Simulation summary

Q: What does DFT (LDA) give for NbW7 (P4/mmm)?
A: The electronic DOS in a window of about ±0.2 eV centered on the Fermi energy is 0.386 states/eV per atom.